- LiBiS2 (No. 166): r2SCAN net magnetic moment μ 0.0 μ_B/atom
- EuB2O3F2 (No. 157): r2SCAN (remark: the magnetic order is undecided) net magnetic moment μ 0.9 μ_B/atom
- NaNiSn (No. 129): r2SCAN net magnetic moment μ 0.0 μ_B/atom
- Mg3Ni7B2 (No. 166): r2SCAN net magnetic moment μ 0.0 μ_B/atom
- PbBiTh4N4 (Cmmm): r²SCAN+rVV10 net magnetic moment μ 0.0 μ_B/atom
- hafnium dichloride (No. 62): r²SCAN+D3 net magnetic moment μ 0.0 μ_B/atom
- MnPd2F6 (No. 14): r²SCAN+U net magnetic moment μ 0.0 μ_B/atom
- W2TcBe3 (P63/mmc): r2SCAN net magnetic moment μ 0.0 μ_B/atom